Calculated properties

compound & symmetry & case & method & remark & result \\
\hline
SnPt4(100) surface & I4/m & film thickness 9.4 Å & MS0 & - & work function 5.11 eV \\
BiNiTe & Pmn21 & - & PBEsol & - & lowest optical phonon at the zone centre (negative if imaginary) 67.38 cm⁻¹ \\
PdRuZr2 & P4/mmm & neutral Ru vacancy defect (VRu), relative to the pure elements, supercell of 32 atoms & PET-OMat-S (machine-learned potential) & - & defect formation energy 1.61 eV \\
BiSb3Te6 & C2 & Br substitutional on Te (BrTe) (site 3 of 6), site fraction 1/18 & PBEsol & doubtful: the cells may differ in a second way, such as a distortion that only some of them made, so their differences needn't come from the stated change & density of states within about 0.4 eV of the Fermi level 0.540 states/eV per atom \\